r2SCAN meta-GGA gives ScAlGe3O9 (P-1, #2) a K_0 of 217 GPa.
r²SCAN+rVV10 gives the (101) AgCuInGaS4 surface (I-4, #82) a surface energy per unit area of 0.6 J/m2.
In the lab, Cu2ZnSiTe4 (stannite, I-42m) shows a band gap of 1.47 eV (300 K, direct). r²SCAN+rVV10 predicts that Cu2ZnSiTe4 (I-4, #82) has a calculated E_gap of 0.7 eV.
r²SCAN+rVV10 gives YHgIO6 (P312, #149) a ΔE_f of -1.3 eV per atom.
r²SCAN+U predicts that Mo2O3 (Pbcn, #60) has a largest local moment of 1.71 μ_B, a saturation magnetization of 0.00 T and a min(E_non-FM) − E_FM of -182 meV per magnetic atom.
GW (G₀W₀@r²SCAN) gives LiMg2AlS4 (Pmn21) a calculated E_gap of 5.9 eV.
HSE06 hybrid DFT gives Cu2ZnAl3PS5 (P-4, #81) a calculated direct gap E_g^dir of 2.75 eV.
r2SCAN meta-GGA predicts that the (10-10) surface of Zr30BeIn4CBi18 (P31m) has a surface energy per unit area of 0.9 J/m2.
r²SCAN+rVV10 gives the (321) Ca3B2N4 surface (Pm-3m, #221) (remark: perhaps lowered by a distortion) a surface energy per unit area of 1.4 J/m2.
HSE06 hybrid DFT predicts that MnTiO4 (P21/c, #14) has a total magnetic moment per atom of 0.0 Bohr magnetons per atom.
r2SCAN meta-GGA predicts that the (332) Ni2B surface (I4/mcm, #140) (no spin) has an electron work function of 5.1 eV.
r²SCAN+rVV10 gives LaBeB5 (P4mm, #99) a mass per unit volume of 4.36 g/cm³, an E_hull (compound itself excluded from the hull) of 127 meV atom⁻¹, a cohesive energy of 6.09 eV per atom and a DOS at the Fermi level of 0.15 per eV per atom.
r2SCAN meta-GGA predicts that the (20-21) V2SiC surface (P63/mmc, #194) has a surface energy per unit area of 2.2 J/m2.
r2SCAN meta-GGA gives CsFe14Co12Ga4 (P4/mmm) a calculated E_gap of 0.0 eV.
r²SCAN+rVV10 predicts that Rb3VSe4 (Pnma, #62) has a volume of 33 Å^3/atom.
HSE06 hybrid DFT predicts that InPaO4 (C2/c, #15) has a calculated direct gap E_g^dir of 4.62 eV and a calculated E_g (with SOC) of 4.53 eV.
r2SCAN meta-GGA predicts that the (10-10) YNi4Ge surface (P6222, #180) (remark: on the Y3Ni2Ge side of (10−10)) has an activation barrier E_a for dissociative adsorption of NH3(g) calculated with the r2SCAN functional of 0.00 eV.
an optimally tuned hybrid (PBE-based, with a spin-orbit correction) predicts that CdBe4Te5 (I-4m2) has a calculated direct–fundamental bandgap difference (optimally tuned hybrid functional) of 0.00 eV.
r2SCAN meta-GGA gives Hf2Mo3C5 (P63/mmc, #194) a K_0 of 308 GPa.
SCAN gives Dy2O3 (Ia-3, #206) (element: O) (remark: 4f moments left out) a binding energy of the most weakly bound O atom of 7.09 eV, a volume occupied by the most loosely bound oxygen atom of -1.4 Å³ and a ΔM_tot of the cell on removal of one O atom of 0.00 μ_B.
r2SCAN meta-GGA gives Li8Hf3TiN8 (Pm, #6) a shear modulus G of 123 GPa and an elastic modulus of 280 GPa.
r²SCAN+rVV10 gives ZnIn2GeN4 (I-4, #82) a ΔE_f of -0.2 eV per atom.
r2SCAN meta-GGA predicts that Sr7Bi2Sn23O32 (P1, #1) has a ΔE_f of -1.7 eV per atom.
r2SCAN meta-GGA gives Hf2Nb3C2 (I4/mmm, #139) a specific surface energy of the easiest face in its most favourable termination of 2.06 J/m2 and a work function of the most stable termination of the lowest-energy surface of 4.16 eV.